{"formula": "interstitial Na near the interface of amorphous HfO2 on amorphous InGaZn4O7", "case": "1.0 Å into the amorphous InGaZn4O7 from interface 2, bonded to 6 O + 1 Zn at charge +1, Fermi level at the VBM of amorphous InGaZn4O7, against bcc Na", "xc": "hybrid DFT (HSE06)", "remark": "one site in one model; includes a wider rearrangement of the stack; the defect moves or rebonds away from this site; a hybrid's energy for a metal is a doubtful reference; not checked against measurements", "E_form(q = +1) [eV]": -3.32}
{"formula": "a-InGaZnO4 surface at a coverage of 6.9 OH/nm²", "case": "loss peak (mostly the antisymmetric deformation of CH3 bonded to N; the higher in wavenumber of 2 such) in the infrared difference spectrum (after less before, reacting groups only, field normal to the surface, 20 cm-1 line width) of the step O-H* + O-SiMe2(NMe2)* → (O)2SiMe2* + HNMe2 (earlier: SiMe2(NMe2)2 binds at O-H and loses NMe2 as HNMe2), in-plane cell area of 1.2 nm²", "xc": "r2SCAN+rVV10", "remark": "such values missed their lab check in r2SCAN+rVV10; one small patch, and a learned potential made the glass; the product may have lower forms", "harmonic frequency ω [cm-1]": 1505}
{"formula": "initially clean α-Al2O3(1-102) surface after adsorption of 0.8 HBr molecules per nm²", "case": "reaction HBr(g) → HBr(surface, split or whole), surface area of 1.22 nm² per cell", "xc": "rev-vdW-DF2//r2SCAN+rVV10", "remark": "not checked against measurements", "mean ΔE_rxn from zero up to this coverage [eV]": -1.85}
{"formula": "anatase (TiO2)", "case": "Zn_Ti defect, total magnetic moment 2 μB for q = +2 and 1 μB for q = +1", "xc": "hybrid DFT (HSE06)", "remark": "the same atoms are lower as another defect; such values missed their lab check", "Franck–Condon energy E_FC in final charge state +2, from the ground-state geometry of initial charge state +1 [eV]": 0.80, "S (q = +2, from the q = +1 geometry)": 17, "ħΩ (charge +2, +2/+1 configuration coordinate) [meV]": 40, "Franck–Condon energy E_FC in final charge state +1, from the ground-state geometry of initial charge state +2 [eV]": 1.44, "S (q = +1, from the q = +2 geometry)": 28, "ħΩ (charge +1, +2/+1 configuration coordinate) [meV]": 47}
{"formula": "rupture of the Y–O linkage of Y(OH)2(H2O)–OSi(OH)3 (a molecular model of yttrium silicate) on reaction with HF in water", "case": "3 additional explicit water molecules, 1 M etchant, pathway in which the metal first binds the incoming group", "xc": "ωB97M-V/C-PCM//B3LYP-D4", "remark": "this method missed its lab check; the change with temperature is unreliable; the metal has fewer neighbors than in many solids, so may react far more easily than its film; the metal may hold too few waters; ωB97M-V's barriers on metals are below measured ones; forms with a further bridge, which can be much lower, were left out", "log10 of the per-bond transition state theory rate in s⁻¹ at 80 °C in 1 M etchant": 6.8}
{"formula": "pristine In0.5Ga0.5As(110)", "case": "surface In atom (bonded to 2 As, and to 2 O of the adsorbate; 0.7 Å below the adsorbate-free surface's top heavy atom) beside intact adsorbed RuO4, adsorbed at an areal density of 0.69/nm²", "xc": "r2SCAN ΔSCF on r2SCAN+rVV10 geometries", "remark": "its lab check passed, but had no case like this; the alloy is an ordered stand-in; its calibration, in a metal, may not carry over; a bond of the surface opens", "In 3d5/2 core-level binding energy (CLBE, from the surface's pre-adsorption vacuum level, aligned to one measured peak) [eV]": 449.46}
{"formula": "monoclinic HfO2(010) sandwiched between TiN(001) electrodes with an excess of 7.5 O atoms/nm²", "case": "Ti atom (bonded to 5 N at 2.02 to 2.17 Å and 1 O at 2.15 Å; bonded to the added O; 4.4 Å into the electrode from the electrode's other outer plane) at O on N's site (4.4 Å into the electrode from the electrode's outer plane) in a stack", "xc": "LAK ΔSCF on r2SCAN geometries", "remark": "atoms' shifts narrowly missed their lab check; one small model of the interface", "Fermi-level-referenced Ti 2p3/2 binding energy (calibrated with one measured line) [eV]": 455.20, "ΔBE of Ti 2p (reference: mean line inside the electrode, defect absent) [eV]": 0.18}
{"formula": "bare AlN(10-10)", "case": "ordered monolayer of the amine C4H11N (R-NH2 → RNH2*, R = butyl), 4.32 molecules per nm², 2 per cell", "xc": "rev-vdW-DF2", "remark": "protons moved, so the layer isn't quite the equation's product", "number of tail bonds in the gauche conformation [per cell]": 0, "mean number of surface anchoring bonds [per molecule]": 1, "average length of the bonds between the molecule's nitrogen and surface aluminum [Å]": 1.83}
{"formula": "a-In-Ga-O (cation ratio In:Ga = 1:5)", "case": "O atom (bonded to 1 In and 2 Ga at 1.82 to 2.13 Å), defect-free quenched configuration #6", "xc": "DFT (r2SCAN)", "remark": "such values missed their lab check; a learned potential made the glass", "¹⁷O C_Q [MHz]": 5.51, "electric-field-gradient (EFG) asymmetry η": 0.77}
{"formula": "In4NiCa", "sg": "Cmcm", "xc": "LAK", "remark": "not checked against measurements", "spin-summed Fermi surface area [Å⁻²]": 18.7, "average Fermi velocity [×10⁵ m/s]": 8.88, "density of states at the Fermi level [states/(eV atom)]": 0.314}
{"formula": "reaction Ru(chd)(CO)3* → Ru(CO)3* + chd* on Ru(10-15) precovered with 5.9 O per nm²", "case": "1.69 nm² cell, chd: 1,3-cyclohexadiene", "xc": "harmonic transition-state theory on rev-vdW-DF2", "remark": "this method missed its lab check on clean surfaces' barriers; a ligand is bound by another atom than usual; the layer rearranges into a higher form than its reference, and a lower one may exist; an adsorbed state may be short-lived; the barrier may be far too high, as the path may not begin at the reactant's lowest pose; the search may have missed a lower arrangement of the layer; DFT didn't follow the whole path; may be too fast, as any rise to the separated fragments isn't counted", "log10 of the rate constant of the forward reaction in s⁻¹ at 200 °C": -0.9, "log10 of the rate constant of the forward reaction in s⁻¹ at 300 °C": 1.8, "log10 of the rate constant of the forward reaction in s⁻¹ at 400 °C": 3.7}
{"formula": "amorphous In-Ga-Zn oxide (In:Ga:Zn = 1:4:1)", "case": "Ga atom (neighbours O at 1.81, 1.83 and 1.91 Å; H at 1.58 Å; nearest metal Ga at 3.02 Å; 1.58 Å from the defect) at an O vacancy holding one H (charge -1; as H on metal; the missing O was bonded to 1 In, 2 Ga and 1 Zn; nearest metals Ga at 1.7 Å, Zn at 2.1 Å, In at 2.3 Å, Ga at 2.6 Å and Ga at 3.4 Å)", "xc": "LAK ΔSCF on r2SCAN geometries", "remark": "not checked against measurements; a learned potential made the glass; metals trap two of the electrons, and in HSE06 such forms are almost never as stable as charge +1; includes a lasting rearrangement of the glass; without the cell's charged background, about 0.2 eV higher per unit of positive charge", "Ga 2p XPS binding energy shift vs. the mean over Ga atoms in the defect-free film [eV]": -0.01}
{"formula": "NiSi2", "sg": "Fm-3m", "case": "Ir diffusing by the vacancy mechanism, substitutional on the Ni site, paired with V_Ni", "xc": "DFT (r2SCAN)", "remark": "not checked against measurements; an upper bound; activation energies built on it missed their lab check", "migration energy for three-dimensional diffusion [eV]": 4.81, "energy of the highest solute–vacancy exchange transition state above the lowest-energy solute–vacancy pair [eV]": 2.94}
{"formula": "AlRu", "sg": "Pm-3m", "case": "substitutional-interstitial Mn-O pair (Mn on the Al site), CsCl-structured host, 108-site supercell, separation 3.38 Å, disjoint first-neighbour shells, local environment of O: 2 Al, 2 Ru", "xc": "PBEsol on rescaled r2SCAN geometries", "remark": "not checked against measurements; the lone Mn would take another site where the host is poor in Ru", "binding energy of the complex (positive if association is favoured) [eV]": -0.076}
{"formula": "bare NiSi(010), in the setting Pnma, whose b is the shortest axis", "case": "C atom (in C6H7; bonded to H and 2 C, and to Ni of the surface; one of 3 alike) of reacted Pt(MeCp)Me3 (split into C2H6Pt (on Ni and Si), C6H7 (on Ni and Si) and CH3 (on Si)), coverage 0.89 per nm²", "xc": "r2SCAN on r2SCAN+rVV10 geometries", "remark": "the thin slab distorts; the surface is metastable, as it has a lower form; other products may be lower", "ground-state Bader charge of C [e]": -0.11, "atoms-in-molecules (AIM) charge on C with the core vacancy present and its charge counted [e]": -1.23, "gain in QTAIM electron population of the adsorbate due to the core hole (exaggerates the charge transfer)": 0.78, "full span of initial-state C 1s XPS shifts within the set of like atoms (highest − lowest) [eV]": 0.42}
{"formula": "amorphous 2:1:3 indium-gallium-zinc oxide", "case": "O atom (bonded to 3 In and 1 Ga; to 2 In and 1 Ga without the defect; 2.34 Å from the defect) at an O vacancy with two H 3.6 and 3.9 Å away (charge +2; as one H on metal and a hydroxyl; the missing O was bonded to 1 In and 3 Zn; the metals nearest to the vacant site are Zn at 1.7 Å, Zn at 2.2 Å, Zn at 2.2 Å, In at 2.5 Å and Zn at 3.0 Å)", "xc": "HSE06 on r2SCAN geometries", "remark": "such values missed their lab check; a learned potential made the glass", "¹⁷O C_Q [MHz]": 2.84}
{"formula": "bare monoclinic HfO2(001) substrate", "case": "ordered monolayer of the sulfonic acid C10H5F17O3S (R-SO3H → RSO3* + H*, R = 1H,1H,2H,2H-perfluorodecyl, H* on a surface anion)", "xc": "BEEF-vdW on rev-vdW-DF2 geometries", "remark": "not checked against measurements; the surface may rebuild to a lower form; a small difference, which magnifies errors; at one density or more, includes a rearrangement of the surface", "reaction energy ΔE_r per molecule inserted into the monolayer (from 1.90 to 2.53 molecules/nm², negative if downhill) [eV]": -2.9, "reaction energy ΔE_r per molecule inserted into the monolayer (from 2.53 to 3.79 molecules/nm², negative if downhill) [eV]": -2.7}
{"formula": "LaCl3(10-10) surface", "case": "reaction La* + 3 Cl* + 2 HBr(g) → La vacancy + LaClBr2(g) + 2 HCl(g) at a top La atom (originally bonded to 8 Cl), surface area of 1.96 nm² per cell", "xc": "ωB97M-V//r2SCAN+rVV10", "remark": "r2SCAN+rVV10 missed its lab check on which materials etch", "overall reaction energy, normalized per atom removed [eV]": 5.33}
{"formula": "WC", "sg": "P-6m2", "case": "Rh diffusing by the vacancy mechanism, substitutional on the W site, paired with V_W", "xc": "DFT (r2SCAN)", "Bader charge on Rh in the most stable configuration [e]": 0.33, "m_Rh, lowest-energy state [μB]": 0, "relaxation volume in the lowest-energy state [Å³]": -3.0, "shortest Rh-C distance in the lowest-energy state [Å]": 2.22}
{"formula": "Al3V", "sg": "I4/mmm", "case": "D0₂₂, (001)[010] shear, other stress components relaxed", "xc": "DFT-PBEsol", "τ_true at shear strain γ = 1.4% [GPa]": 1.50, "τ_true at shear strain γ = 3.5% [GPa]": 3.72, "τ_true at shear strain γ = 7% [GPa]": 7.25, "τ_true at shear strain γ = 10.5% [GPa]": 10.4, "τ_true at shear strain γ = 14% [GPa]": 13.2, "τ_true at shear strain γ = 17.5% [GPa]": 15.4}
{"formula": "ZB GaAs", "case": "Mg_Ga-O_As associate, charge-state-specific ground-state geometry", "xc": "hybrid DFT (HSE06)", "lowest principal elastic dipole moment at charge -2 and E_F = E_v (positive sign: defect expands the lattice) [eV]": -11.3, "P_2 (principal elastic dipole components ordered P_1 ≤ P_2 ≤ P_3, positive = expansive), q = -2, E_F = E_VBM [eV]": -10.5, "largest elastic dipole eigenvalue at charge -2, Fermi energy at the valence-band maximum (positive if the lattice expands) [eV]": 2.6}
{"formula": "amorphous 3:1:2 indium-gallium-zinc oxide", "case": "O atom (bonded to 2 In and 2 Zn; 2.48 Å from the defect) at interstitial H (charge +1; as a hydroxyl; nearest metals In at 2.5 Å, Ga at 2.5 Å, In at 2.6 Å, In at 2.7 Å and Zn at 2.8 Å)", "xc": "HSE06 on r2SCAN geometries", "remark": "such values missed their lab check; a learned potential made the glass", "¹⁷O C_Q [MHz]": 1.69}
{"formula": "the sublimation 1/2 Mn2(C7H12N3)2(C5H5)2(s) → MnC12H17N3(g) (C7H12N3 has SMILES C1CN=C2[N-]CCCN2C1)", "case": "molecular crystal, space group P-1, 1 formula unit per primitive cell", "xc": "PBE0-D4//rev-vdW-DF2", "remark": "the same calculation in rev-vdW-DF2 missed its lab check on differences between like compounds; the crystal's bond lengths may be wrong, to judge by measurements", "sublimation energy excluding zero-point and thermal contributions [kJ/mol]": 157.8, "enthalpy change on sublimation at 298 K [kJ/mol]": 152.3}
{"formula": "bare tetragonal SrTiO3(001), SrO-ended", "case": "ordered monolayer of the thiol C8H18S (R-SH → RS* + H*, R = octyl, H* on a surface anion), 3.3 molecules/nm², 1 per cell", "xc": "BEEF-vdW on rev-vdW-DF2 geometries", "remark": "not checked against measurements", "monolayer formation energy per molecule from the uncoated substrate and the vapor (negative values favorable) [eV]": -1.66}